DFT results

Within PBEsol, TiS [P63/mmc] (+1.5% uniaxial strain along [11-20]) is found to have a lowest ω_opt(Γ) (< 0 if imaginary) of 251.5 cm^-1.